Calculated properties

formula & symmetry & case & measured & functional & remark & conduction-band effective mass [m_0] \\
\hline
rhombohedral CsCrS$_2$ & #166 & - & - & DFT-PBEsol & - & 0.49 \\
orthorhombic LiAuO & #70 & - & - & DFT-PBEsol & - & 1.26 \\
PbTi2SnO6 & P4/mmm & - & - & DFT-PBEsol & doubtful & 0.65 \\
BaO₆SrTi₂ & P4/mmm & fixed BaSrHf₂O₆ cell & - & DFT-PBEsol & - & 0.62 \\
monoclinic ordered In$_{0.8}$Al$_{0.2}$P & #8 & -0.75% [010] uniaxial strain & - & PBEsol+D3(BJ) & - & 0.09 \\
Ga4Al2SbPAs4 & C2 & -2% biaxial strain in the (001) plane & - & DFT (LDA) & - & 0.06 \\
Mo2SeS3 & - & sheet, +0.8% uniaxial strain along a shortest lattice vector & - & DFT-PBE & - & 0.49 \\
rhombohedral La$_2$GeI$_2$ & #166 & - & - & r2SCAN+D3(BJ) & - & 0.46 \\
orthorhombic ordered Cd$_{0.25}$Zn$_{0.75}$O & #38 & (001) plane strained biaxially by +1%, remaining dimensions unchanged & - & DFT-PBE & doubtful: the gap is so narrow that the bands may be inverted & 0.06 \\
ScInS2Te & Imm2 & - & - & DFT-PBE & doubtful & 0.75 \\
monoclinic Tl$_2$TeO$_3$ & #12 & - & - & DFT-PBE & - & 0.59 \\
LiNbO2 & P63/mmc & -3.6% uniaxial strain along [0001] & - & DFT-PBE & - & 1.55 \\
tetragonal NaCuMgTe$_2$ & #115 & - & - & DFT-PBE & - & 0.13 \\
tetragonal BaCaHf$_2$O$_6$ & #123 & at 5 GPa & - & DFT (LDA) & - & 0.45 \\
wurtzite MgO & #186 & strained +5.4% in shear between [1$\bar{1}$00] and [0001] & - & PBE+D3(BJ)-ATM & - & 0.34 \\
monoclinic ordered Hf$_{0.25}$Ti$_{0.75}$O$_2$ & #8 & - & - & GLLB-SC & - & 0.91 \\
Y3TaO7 & Cmcm & at 8 GPa & - & optB88-vdW & doubtful & 0.93 \\
trigonal Al$_3$P$_2$As & #156 & - & - & DFT-r2SCAN & - & 0.32 \\
14H-SiC & - & - & SiC (alpha, wurtzite, P63mc): electron mass = 0.6 m_e (300 K) & PBE+D3(BJ) & - & 0.46 \\
rhombohedral CuHFCl & #160 & -1% equibiaxial strain in (0001) & - & PBE+D3(BJ) & - & 0.37 \\
monoclinic Zn$_2$GaAl$_3$O$_8$ & #8 & - & - & DFT (LDA) & - & 0.31 \\
trigonal ordered Cd$_{0.25}$Zn$_{0.75}$S & #156 & - & - & DFT-PBEsol & - & 0.16 \\
InCl & - & 2D form, cell parameters taken from InBr & - & WC & - & 0.36 \\
BaCaZr2O6 & I-42m & - & - & DFT-r2SCAN & - & 0.95 \\